Calculated properties

TiN(111), with a full layer of NH in the places of the next N, Br atom (no bond to the surface; accepting 3 H bonds from N) of reacted HBr (split into Br (with no bond to the surface) and H (on N)), coverage 1.08 per nm² by r2SCAN ΔSCF on r2SCAN+rVV10 geometries (remark: its lab check passed, but had no case like this; an idealized termination; other products may be lower) -> EB(Br 3d5/2) (EF = 0, calibrated to one experimental line) 67.53 eV
clean α-Al2O3(0001) surface, Br atom (bonded to Ti, and to Al of the surface; Br-Ti 2.77 Å, Br-surface Al 2.39 Å; one of 2 alike) of intact adsorbed TiBr4, coverage 0.73 per nm² by PBEsol ΔSCF on r2SCAN+rVV10 geometries (remark: its lab check passed, but had no case like this; partly dissociated, with a bond stretched by over 18%) -> EB(Br 3d5/2) (adsorbate-free surface E_vac = 0, calibrated to one experimental line) 74.38 eV
uncovered (100) face of copper, Br atom (bonded to 4 Cu of the surface) of reacted HBr (split into Br (on Cu) and H (on Cu)), coverage 0.99 per nm² by r2SCAN ΔSCF on r2SCAN+rVV10 geometries (remark: other products may be lower) -> EB(Br 3d5/2) (EF = 0, calibrated to one experimental line) 69.16 eV
pristine monoclinic ZrO2(-111), Br atom (bonded to O and Zr of the surface) of reacted Br2 (split into Br (on Zr) and Br (on O and Zr)), coverage 0.75 per nm² by HSE06 ΔSCF on r2SCAN+rVV10 geometries (remark: its lab check passed, but had no case like this; other products may be lower; less sure, as electrons probably drifted into a level that the hole pulls down) -> EB(Br 3d5/2) (adsorbate-free surface E_vac = 0, calibrated to one experimental line) 76.00 eV
uncovered (111) face of palladium, Br atom (bonded to 3 Pd of the surface) of reacted HBr (split into Br (on Pd) and H (on Pd)), coverage 0.95 per nm² by r2SCAN ΔSCF on r2SCAN+rVV10 geometries (remark: other products may be lower) -> EB(Br 3d5/2) (EF = 0, calibrated to one experimental line) 68.56 eV
α-cristobalite SiO2(101) with 4.9 OCH3 per nm², Br atom (bonded to C of the surface; accepting an H bond from O) of reacted HBr (split into CH3Br (with CH3 from the slab, with no bond to the surface) and H (on O)), coverage 0.61 per nm² by HSE06 ΔSCF on r2SCAN+rVV10 geometries (remark: its lab check passed, but had no case like this; other products may be lower) -> EB(Br 3d5/2) (adsorbate-free surface E_vac = 0, calibrated to one experimental line) 75.41 eV